## HfI4 bound to hydroxylated monoclinic ZrO2(-111), areal density of bridging OH 4.5/nm², coverage 0.75 per nm², intact
r²SCAN+rVV10 results
remark: a bond of the surface opens
d_min(I_ads-Zr_surf): 3.34 Å
d_min(Hf_ads-O_surf): 2.06 Å
shortest hydrogen bond donated by surface O-H groups, H···I distance: 2.38 Å
maximum change in Hf–I bond length upon adsorption: 0.255 Å

## SiI4 adsorbed on Si-terminated ZrSi2(021) (axes c < a < b)
rev-vdW-DF2 results
remark: some starts fell apart, so it may be short-lived
d_min(I–Zr), adsorbate I to surface Zr: 3.09 Å
minimum Si-Si bond length between adsorbate and surface: 2.51 Å
longest intra-adsorbate I-Si bond length: 2.67 Å